Calculated properties

| crystal | symmetry | system | method | remark | result |
|---|---|---|---|---|---|
| MoPt3 | P63/mmc | - | MACE-MPA-0 (machine-learned potential) | - | energy of formation -0.26 eV per atom |
| MoP | P3m1 | Re substituting for Mo, 1 in 18 | HISS | - | density of states within about 0.4 eV of the Fermi level 0.280 states/eV per atom |
| Cu2HgSiSTe3 | Cm | Ga substituting for Hg, 1 in 4 | LDA | - | substitution energy 0.09 eV |
| (1 1 0)-oriented MgY3Pd2CuAl2 surface | Amm2 | 3.8 Å thin film | r2SCAN | - | surface energy 1.42 J/m² |
| Mg3CdHf4Pt6 | Pm | - | PET-MAD-S 1.6 (machine-learned potential) | - | bulk modulus 128 GPa |
| (1 0 0)-oriented Cd5Se4Te surface | I-4 | 4.9 Å thin film | r2SCAN | - | surface energy 0.51 J/m² |
| La2Ag3CuAl4 | P-4m2 | neutral La antisite on the Al site (LaAl) (site 1 of 3), periodic cell with 40 atoms | HSE06 | - | density of states within about 0.4 eV of the Fermi level 0.488 states/eV per atom |
| Zr2PtS6 | C2/m | - | HSE06+D3(BJ) | - | calculated band gap 2.01 eV |
| Zr2VTe6 | C2/m | - | v2-sregTM | - | net moment 0.18 μB per atom |
| In5Ga2AsSb6 | Cm | - | SCAN0 | - | calculated widest gap near the Fermi level 0.307 eV; calculated gap between filled and empty levels 0.307 eV |
| (1 0 0)-oriented lanthanum titanium trioxide surface | C2/m | 13.1 Å thin film | HSE06 | doubtful | electron affinity 1.36 eV |
| AlGa5PAs2Sb3 | Cm | - | MACE-MPA-0 (machine-learned potential) | - | longitudinal speed of sound in a polycrystal 4.370 km/s; transverse speed of sound in a polycrystal 2.436 km/s; elastic Debye temperature 272.4 K |
| TaPd9Ga2 | P4/mmm | neutral Pd vacancy (VPd) (site 4 of 4), periodic cell with 48 atoms | PBEsol | doubtful: the cells may differ in a second way, such as a distortion that only some of them made, so their differences needn't come from the stated change | density of states within about 0.4 eV of the Fermi level 0.435 states/eV per atom |
| LiLaGe2 | Pnma | neutral Ge vacancy (4-fold site), 32-atom cell, from the pure elements | r2SCAN | - | defect formation energy 1.75 eV |
| (1 0 0)-oriented ditantalum silicide surface | Pnma | 16.8 Å thin film | LDA | doubtful: it includes the strain energy of another functional's geometry | surface energy 3.50 J/m² |
| zinc blende gallium antimonide | - | - | MS0 | - | calculated gap between filled and empty levels 0.132 eV |
| Ga8Se3S5 | P1 | neutral Se vacancy (VSe) (site 1 of 3), 32-atom host supercell, chemical potentials taken from the elemental phases | PBEsol+D3 | doubtful: it includes the strain energy of another functional's geometry | defect formation energy 2.67 eV |
| WReS4 | Pmmn | sheet, 3 layers | HSEsol | - | work function 4.37 eV |
| CaCo4P2 | P42/mnm | Y incorporated on the Ca sublattice (YCa), substituted fraction x = 1/4 | TM | - | density of states within about 0.4 eV of the Fermi level 0.929 states/eV per atom |
| (0 1 0)-oriented In2Ga2BAs5 surface | Cm | 7.9 Å thin film | PBEsol | - | surface energy 0.51 J/m² |
| InGeTe3 | R-3 | 2D sheet, 1L | rVV10 | - | electron affinity 4.66 eV |
| (1 1 0)-oriented Sr2MgSn surface | Fm-3m | 14.2 Å thin film | LDA | - | work function 3.28 eV |
| Ti4NiAl7 | Immm | - | MACE-MPA-0 (machine-learned potential) | - | shear modulus (Hill average) 77.78 GPa; Young's modulus (Hill average) 195.8 GPa; Poisson's ratio (Hill average) 0.259; longitudinal speed of sound in a polycrystal 7.757 km/s; transverse speed of sound in a polycrystal 4.426 km/s; elastic Debye temperature 589.9 K |
| MnNiSe2S2 | Cm | - | GAM | - | net moment 0.47 μB per atom |